Simulation summary

compound	symmetry	system	method	remark	result
InAlN2(11-20) surface	P3m1	6.6 Å slab	DFT-PBE	doubtful: it includes the strain energy of another functional's geometry	γ_surf 1.4 J m⁻²
Nb2W2Mo(100) surface	C2/m	6.5 Å slab	DFT (LDA)	-	γ_surf 3.3 J m⁻²
SnCrTe3	-	two-dimensional (2D) nanosheet	DFT-PBE	-	largest single-site spin moment (m_max) 2.990 μ_B
spinel ZnIn2O4	-	neutral Zn vacancy (V_{Zn}), 28-atom simulation cell, with respect to the elemental phases	DFT (LDA)	doubtful: it includes the strain energy of another functional's geometry	defect formation enthalpy ΔHf 7.0 eV
PtSeTe	-	neutral Te vacancy (V_{Te}) (site 1 of 3) in a sheet, 36-atom simulation cell, with respect to the elemental phases	DFT-PBE	-	defect formation enthalpy ΔHf 1.9 eV
SnSi2Ge3(100) surface	Pmn21	hydrogen-terminated film, 6.1 Å thick	DFT-HSE06	-	computed minimum direct energy gap 2.150 eV
brucite-type H2NiO2	-	neutral O vacancy (V_{O}), biaxially strained by +0.75% in the (0001) plane, cell of 45 atoms	DFT-PBEsol	-	cell spin magnetic moment 18 μ_B; largest single-site spin moment (m_max) 1.599 μ_B
Ge4SnSiN8	Pm	-	DFT-PBE	-	theoretical density 5.041 g/cc; mean nearest-neighbor separation 1.836 Å; cell parameter a 8.061 Å; lattice parameter b 3.133 Å; length of lattice vector c 8.178 Å; conventional unit-cell parameter β 118.8 degrees
BiSbTe3	-	sheet	PW91	-	electron affinity 4.3 eV
α-WSi2(101) surface	-	9.0 Å slab	AM05	-	near-Fermi-level density of states (DOS, window half-width ≈ 0.2 eV) 0.442 states/eV per atom
ThRhSi3	I4mm	neutral antisite Si on the Rh sublattice (Si_{Rh}), 25-atom simulation cell, with respect to the elemental phases	DFT-r2SCAN	-	defect formation enthalpy ΔHf 4.3 eV
1T-NiTe2(10-10) surface	-	6.6 Å slab	DFT-PBE	-	γ_surf 0.4 J m⁻²